Calculated properties

Crystal	System	Method	Remark	Mean energy change of the reaction on going from zero to this coverage [eV]	Coverage-averaged reaction energy, 4.8 nm⁻² → this coverage [eV]
initially bare ZrN(100), after adsorbing 7.2 Cl per nm²	reaction 1/2 Cl2(g) → Cl(surface), 0.84 nm² cell	rev-vdW-DF2//r²SCAN+rVV10	not checked against measurements	-2.74	-2.36